{"compound": "monoclinic Sc5GeS5", "space_group": "C2/m", "method": "r2SCAN meta-GGA", "formation energy from the elements [eV/atom]": -1.98}
{"compound": "tetragonal Zn2CdMgTe4", "space_group": "I-42m", "method": "r2SCAN+rVV10", "formation energy from the elements [eV/atom]": -0.64}
{"compound": "RhCu8", "space_group": "I4/mmm", "method": "DFT (PBEsol)", "formation energy from the elements [eV/atom]": 0.02}
{"compound": "orthorhombic SrGa2S4 (strontium thiogallate)", "space_group": "Cccm", "method": "r2SCAN meta-GGA", "formation energy from the elements [eV/atom]": -1.36}
{"compound": "tetragonal Ca4SbAsO", "space_group": "I4mm", "method": "r2SCAN+rVV10", "formation energy from the elements [eV/atom]": -1.93}
{"compound": "tetragonal SnTi5Sb2", "space_group": "I4/mcm", "method": "r2SCAN meta-GGA", "formation energy from the elements [eV/atom]": -0.52}
{"compound": "LiCu2P2", "space_group": "I4/mmm", "method": "r2SCAN meta-GGA", "formation energy from the elements [eV/atom]": -0.39}
{"compound": "monoclinic NiMnSi2", "space_group": "P21", "method": "r2SCAN meta-GGA", "formation energy from the elements [eV/atom]": -0.38}